| formula | space group | system | method | remark | harmonic mean of the directional hole effective masses [m0] |
|---|---|---|---|---|---|
| neon | Im-3m | - | r²SCAN+D3(BJ) | doubtful: two programs disagree under rVV10 | 5.624 |
| Co2 F6 Pb1 | P-31m | - | r2SCAN | doubtful | 3.936 |
| C$_4$H$_{11}$NO$_2$ | P2$_1$/c | under 3 GPa | r²SCAN+D4 | - | 1.290 |
| C9H8ClNO3 | P-1 | at 6 GPa | HSE06+D3 | doubtful | 4.035 |